[r2SCAN with spin-orbit coupling] chalcopyrite lithium aluminum telluride: overall single-axis fraction of the VBM spin texture (r2SCAN) = 50 %, r2SCAN spin splitting at the conduction band minimum = 0.000 meV, r2SCAN k-linear spin-splitting coefficient at the CBM = 0.00 eV Å, Rashba character of the spin texture around the conduction band minimum in r²SCAN = 0.00 %, valley splitting energy at the top of the valence band with the r2SCAN meta-GGA = 0.000 meV
[DD-r2SCANH with spin-orbit coupling] HgNi7C32O32 (R3, no. 146): DD-r²SCANH Eg(min. direct) − Eg(fundamental) = 0.00 eV